Computed values

- Hg2CdSTe2 (#119): PET-MAD-S 1.6 (machine-learned potential) (remark: without LO-TO splitting) highest Γ-point phonon frequency 208 cm-1